RPBE predicts that the (0001) surface of Ti2SiN (space group P63/mmc) (slab: large) has an adsorption energy of S by RPBE of -3.40 eV.

RPBE predicts that the Lu-Ni-Ga compound Lu3Ni2Ga4 (space group P-6, #174) (remark: −2.80 eV on another face) has an adsorption energy of S by RPBE of -2.287 eV.

RPBE gives the Y-Pd-In compound YPd2In2 (space group P21/m, #11) (remark: −2.39 eV on another face) an adsorption energy of S by RPBE of -2.619 eV.

RPBE gives a (100)-oriented surface of Pd-Bi compound Pd3Bi (space group Pmma, #51) an adsorption energy of S by RPBE of -0.89 eV.

RPBE predicts that a (11-20)-oriented surface of Li-Pd-Sn compound Li4PdSn (space group P3m1, #156) has an adsorption energy of S by RPBE of -2.58 eV.

RPBE predicts that a (111)-oriented surface of ScNiB2 (scandium nickel boride) (space group Pnma, #62) (slab: large) has an adsorption energy of S by RPBE of -2.653 eV.

RPBE gives a (100)-oriented surface of Ag-Au-In-Bi compound Ag2AuInBi2 (space group Cmcm, #63) (remark: relaxed again to a volume 9% larger than its try's) an adsorption energy of S by RPBE of -0.44 eV.

RPBE gives the epsilon-tricopper antimonide (001) surface an adsorption energy of S by RPBE of -0.62 eV.

RPBE gives the (111) surface of L12 Ni3Ge (space group Pm-3m) (slab: large) an adsorption energy of S by RPBE of -1.519 eV.

RPBE predicts that the CrB-type ThIr (111) surface (slab: large) has an adsorption energy of S by RPBE of -1.82 eV.

RPBE gives the epsilon1-copper germanide (100) surface (space group Pmmn, #59) (slab: large) an adsorption energy of S by RPBE of -0.71 eV.

RPBE gives a (111)-oriented surface of Mo-Os-Zn compound MoOsZn4 (space group F-43m, #216) (slab: large) an adsorption energy of S by RPBE of -1.86 eV.

RPBE gives a (001)-oriented surface of PrNiSi2 (praseodymium nickel silicide) (space group Cmcm, #63) (slab: large) an adsorption energy of S by RPBE of -1.81 eV.

RPBE predicts that a (001)-oriented surface of Tb3Co2Ge4 (terbium cobalt germanide) (space group C2/m, #12) has an adsorption energy of S by RPBE of -2.59 eV.

RPBE gives the (001) surface of Zr3Co (space group Cmcm) (slab: large) an adsorption energy of S by RPBE of -3.061 eV.

RPBE predicts that a (101)-oriented surface of Pt-Ga compound PtGa (space group P4/mmm, #123) (slab: large) (remark: relaxed again into space group Pm-3m) has an adsorption energy of S by RPBE of -0.728 eV.